vdW-DF-cx gives a neutral In vacancy (site 4 of 4) in monoclinic ordered In$_{0.8}$Ga$_{0.2}$As$_{0.4}$Sb$_{0.6}$ [Cm, No. 8] (30-atom supercell) a calculated E$_{gap}$ (HOMO-LUMO) of 0.000 eV.
WC predicts that Ge-site S (site 1 of 5) in orthorhombic ordered Si$_{0.5}$Ge$_{0.5}$ [Imm2, No. 44] (20% S-doped) has a calculated E$_{gap}$ (HOMO-LUMO) of 0.000 eV.
PBEsol predicts that S-site Cl in rhombohedral ordered Cd$_{0.5}$Hg$_{0.5}$S$_{0.5}$Te$_{0.5}$ [R3m, No. 160] (1 out of 7) has a calculated E$_{gap}$ (HOMO-LUMO) of 0.000 eV.
rev-vdW-DF2 gives S-site As (3-fold site) in rhombohedral antimony trisulfide [R$\bar{3}$m, No. 166] (1 out of 21) a calculated E$_{gap}$ (HOMO-LUMO) of 0.000 eV.
LDA predicts that Sn-site Ga (next to 3 Si and 1 Sn) in trigonal Ge4 Si5 Sn3 [P3m1, No. 156] (16.7% Ga-doped) has a calculated E$_{gap}$ (HOMO-LUMO) of 0.000 eV.
PBE+D3(BJ) predicts that tetragonal ordered Sn$_{0.75}$Si$_{0.25}$ [P$\bar{4}$m2, No. 115] has a calculated E$_{gap}$ (HOMO-LUMO) of 0.000 eV.
AM05 predicts that a neutral Ge vacancy in orthorhombic ordered Ge$_{0.25}$Si$_{0.75}$ [Pmn2$_1$, No. 31] (32-atom supercell at +1.5% (001) epitaxial strain) has a calculated E$_{gap}$ (HOMO-LUMO) of 0.000 eV.
RPBE predicts that Bi substituting for Te (site 1 of 3) in Sn4Ge2Se3Te3 [Pm] (1 in 6) has a calculated E$_{gap}$ (HOMO-LUMO) of 0.000 eV.
r2SCAN gives monoclinic ordered Hg$_{0.8}$Zn$_{0.2}$Se [Cm, No. 8] a calculated E$_{gap}$ (HOMO-LUMO) of 0.000 eV.
PBE predicts that a neutral Si vacancy (site 1 of 3) in Si5C2Ge3 [C2] (30-atom cell) (remark: doubtful: the moment doesn't fit the electron count, so bands are partly filled on this k-mesh) has a calculated E$_{gap}$ (HOMO-LUMO) of 0.000 eV.
r2SCAN gives Te substituting for As in In5PAs4 [I-4] (25% Te) a calculated E$_{gap}$ (HOMO-LUMO) of 0.000 eV.
PBE gives the neutral Li interstitial in trigonal magnesium antimonide (45-atom supercell) a calculated E$_{gap}$ (HOMO-LUMO) of 0.000 eV.
LDA predicts that Ga-site Hg (next to 3 P and 1 Sb) in monoclinic ordered GaP$_{0.4}$As$_{0.4}$Sb$_{0.2}$ [Cm, No. 8] (1 out of 15) has a calculated E$_{gap}$ (HOMO-LUMO) of 0.000 eV.
PW91 predicts that Cd4Hg2SSe5 [P3m1] has a calculated E$_{gap}$ (HOMO-LUMO) of 0.000 eV.
PBEsol predicts that tetragonal ordered Hf$_{0.5}$Zr$_{0.5}$SiS [P4mm, No. 99] has a calculated E$_{gap}$ (HOMO-LUMO) of 0.000 eV.
vdW-DF2 gives a neutral Si interstitial in rhombohedral ordered Si$_{0.3}$Ge$_{0.7}$ [R3m, No. 160] (40-atom supercell) a calculated E$_{gap}$ (HOMO-LUMO) of 0.000 eV.
WC gives Cd4SSe2Te [Pm] (under +2.25% of biaxial strain in the (010) plane ({11-20} on the underlying hexagonal axes)) a calculated E$_{gap}$ (HOMO-LUMO) of 0.076 eV.
PBEsol gives Se substituting for As (site 5 of 6) in In5AlAs6 [Cm] (1 in 18) a calculated E$_{gap}$ (HOMO-LUMO) of 0.000 eV.
MS2 predicts that the neutral B interstitial in cubic RuGe (ruthenium germanide) [Pm$\bar{3}$m, No. 221] (32-atom supercell) has a calculated E$_{gap}$ (HOMO-LUMO) of 0.000 eV.
r2SCAN predicts that P substituting for O (site 4 of 6) in CdZn5O6 [P3m1] (4.17% P) has a calculated E$_{gap}$ (HOMO-LUMO) of 0.000 eV.
PBEsol+D3(BJ) gives a neutral Cu-on-Mg antisite in MgCu2O4 [C2/c] (28-atom cell) a calculated E$_{gap}$ (HOMO-LUMO) of 0.067 eV.
HSE03 predicts that a neutral W vacancy (next to 3 S and 3 Se) in trigonal ordered WS$_{0.5}$Se$_{1.5}$ [P3m1, No. 156] (24-atom supercell) (remark: doubtful: the moment doesn't fit the electron count, so bands are partly filled on this k-mesh) has a calculated E$_{gap}$ (HOMO-LUMO) of 0.000 eV, a net magnetic moment of the simulation cell (spin only) of 1.5 Bohr magnetons and a largest atomic spin magnetic moment of 0.141 Bohr magnetons.
PBE gives a neutral Sn vacancy (site 3 of 4) in monoclinic ordered Sn$_{0.8}$Ge$_{0.2}$S$_{0.6}$Te$_{0.4}$ [Cm, No. 8] (30-atom supercell) a calculated E$_{gap}$ (HOMO-LUMO) of 0.000 eV.
LDA predicts that O-site N (next to 1 W) in tetragonal ordered W$_{0.5}$Mo$_{0.5}$O$_3$ [P4mm, No. 99] (8.33% N-doped) has a calculated E$_{gap}$ (HOMO-LUMO) of 0.000 eV.
HSE06 gives V substituting for Si (next to 3 N and 1 O) in BaSi6N8O [Cm] (1 in 12) a calculated E$_{gap}$ (HOMO-LUMO) of 2.833 eV, a net magnetic moment of the simulation cell (spin only) of 1 Bohr magnetons and a largest atomic spin magnetic moment of 0.960 Bohr magnetons.
rev-vdW-DF2 gives Te-site Sb (site 4 of 7) in monoclinic ordered WSe$_{0.25}$Te$_{1.75}$ [Cm, No. 8] (7.14% Sb-doped) a calculated E$_{gap}$ (HOMO-LUMO) of 0.000 eV.
r2SCAN predicts that O-site N (site 2 of 6) in orthorhombic ordered Ga$_2$Sn$_{0.5}$Si$_{0.5}$O$_5$ [Amm2, No. 38] (3.33% N-doped) has a calculated E$_{gap}$ (HOMO-LUMO) of 1.445 eV.
PBEsol predicts that a neutral Fe vacancy in Fe2Se3O9 [P63/m] (28-atom cell) (remark: not the ground state) has a calculated E$_{gap}$ (HOMO-LUMO) of 0.000 eV.
PBEsol predicts that a neutral Si vacancy in diamond cubic Si [Fd-3m] (32-atom cell) (remark: doubtful: the moment doesn't fit the electron count, so bands are partly filled on this k-mesh) has a calculated E$_{gap}$ (HOMO-LUMO) of 0.000 eV.
PBEsol gives a neutral Hg vacancy (next to 1 Se and 3 Te) in trigonal Hg3 Se5 Te1 Zn3 [P3m1, No. 156] (36-atom supercell) a calculated E$_{gap}$ (HOMO-LUMO) of 0.000 eV.
r²SCAN+D3(BJ) gives B on a lattice site in a sheet of carbon (1 out of 54) a calculated E$_{gap}$ (HOMO-LUMO) of 0.000 eV.
RPBE predicts that Sb-site Sn (next to 2 Ga and 2 In) in orthorhombic ordered In$_{0.25}$Ga$_{0.75}$Sb [Amm2, No. 38] (25% Sn-doped) has a calculated E$_{gap}$ (HOMO-LUMO) of 0.000 eV.